Computed values

We ran DFT-HSE06 on W_Ga-H complex near the a-Al2O3/a-InGa3Zn2O8 interface (0.6 Å into the amorphous InGa3Zn2O8 from interface 1) (remark: one site in one model; one charge is only metastable; the glass itself may hold the carrier; the passivant doesn't stay bonded at the defect; includes a wider rearrangement of the stack; an unsure charge correction; this method missed its lab check) and found that its (+4/+1) charge transition level above the VBM of amorphous InGa3Zn2O8 is 3.83 eV.
When missing O atom with 2 F atoms added, near the boundary of amorphous HfO2 on amorphous InGa3Zn2O8 (2.0 Å into the amorphous HfO2 from interface 1) is calculated with HISS (remark: one site in one model; a metastable level in HSE06; includes a wider rearrangement of the stack; the same calculation in HSE06 missed its lab check), the (+2/+1) charge transition level above the VBM of amorphous InGa3Zn2O8 is 2.65 eV.